First-principles data

r²SCAN+rVV10 run on triclinic C13H9BCl3N (space group #2) finished: energy above the convex hull = 174 meV atom⁻¹, cohesive energy per atom = 5.23 eV atom⁻¹, mass density = 1.64 g/cm^3
r²SCAN run on tetragonal intermetallic Ni2RhCu (space group #139) (remark: metallic, and in good metals electrons carry most of the heat) finished: bulk/shear modulus ratio = 2.43, longitudinal wave velocity = 5.70 km s⁻¹, transverse wave speed cT = 2.93 km s⁻¹, mean sound velocity vm = 3.29 km s⁻¹, TD = 431 K, minimum lattice thermal conductivity κ_min = 1.2 W/(m K)
r²SCAN+rVV10 run on Cs2NbI4Br2 (space group I4/mmm) finished: electron effective mass m* = 1.70 m_e
r²SCAN+rVV10 run on orthorhombic strontium lanthanum silver selenide (SrLaAgSe3) (space group #63) finished: slope of Eg versus pressure = -22.5 meV/GPa, calculated bandgap volume deformation potential αV = 1.04 eV, calculated volume deformation potential of the minimum direct band gap = 0.32 eV, bulk modulus of elasticity = 46.1 GPa
r²SCAN run on La2O2(O2) (space group Immm) finished: per-atom electron population of the occupied La(5d) states = 1.1, occupied La 5d band centre relative to the VBM = -2.39 eV, per-atom electron population of the occupied La(4f) states = 0.2, occupied La 4f band centre relative to the VBM = -1.57 eV, per-atom electron population of the occupied O(2p) states = 4.5, occupied O 2p band centre relative to the VBM = -2.37 eV
r²SCAN run on Ti6Pd5Ge (space group Cmmm) finished: mean Ti Bader volume = 10.9 Å3, mean Pd Bader volume = 20.3 Å3, mean Ge Bader volume = 19.5 Å3
r²SCAN run on BaMgAg2Ga (space group Imm2) finished: per-atom electron population of the occupied Ga(4p) states = 3.1, EF-referenced center of mass of the occupied Ga 4p partial DOS = -1.82 eV
r²SCAN+rVV10 run on monoclinic thallium silver protactinium telluride (Tl2AgPaTe4) (space group #10) finished: mean atomic volume = 32.5 Å3/atom
r²SCAN run on orthorhombic BiIO2Sr (space group #63) finished: mean Sr Bader volume = 18.6 Å3, mean Bi Bader volume = 21.7 Å3, mean O Bader volume = 15.2 Å3, mean I Bader volume = 46.1 Å3
r²SCAN run on monoclinic hafnium tungsten silicide (Hf2W3Si4) (space group #14) finished: interband ε2 at 0.5 eV = 96, interband ε2 at 0.75 eV = 59, interband ε2 at 1 eV = 42, interband ε2 at 1.25 eV = 33, interband ε2 at 1.5 eV = 27, interband ε2 at 2 eV = 20
r²SCAN run on Ti5Si2Te2 (space group Cmce) finished: spectral reflectance R(λ) at 450 nm = 41 %, spectral reflectance R(λ) at 550 nm = 45 %, spectral reflectance R(λ) at 633 nm = 50 %, spectral reflectance R(λ) at 650 nm = 50 %
r²SCAN+rVV10 run on monoclinic S2Se3Y4 (space group #12) finished: absorption cross section per particle volume (C_abs/V) for a small sphere immersed in water, 400 to 700 nm = 6.7 μm²/μm³, absorption cross section per particle volume (C_abs/V) for a small sphere immersed in water, 700 to 1350 nm = 30 μm²/μm³
r²SCAN run on La2Pt4ZnSn3 (space group P-4m2) finished: mass density = 11.2 g/cm^3
r²SCAN run on orthorhombic intermetallic Ca2AgIn (space group #51) finished: L* (CIELAB colour) = 78, CIELAB a* (+ red, − green) = 4, b* coordinate in CIELAB colour space = 3, C*ab = 5
r²SCAN+rVV10 run on orthorhombic lanthanum selenide (LaSe2) (space group #28) finished: slope of Eg versus pressure = -51.6 meV/GPa, calculated bandgap volume deformation potential αV = 3.62 eV, calculated volume deformation potential of the minimum direct band gap = 3.10 eV, bulk modulus of elasticity = 70.2 GPa
r²SCAN run on cubic intermetallic MgZn4Ga (space group #216) finished: mean atomic volume = 16.1 Å3/atom